- (100) orthorhombic ZrSrO3 surface (Pnma), 11.6 Å thick film: rigid-ion Morse (force field) surface energy σ 1.88 J/m2
- Be4CdSSe4 (Imm2), neutral selenium vacancy (V_Se) (3-fold site), 30-atom supercell, referenced to the pure elements: PBE+D3(BJ) (remark: doubtful: it includes the strain energy of another functional's geometry) formation energy E_f 3.69 eV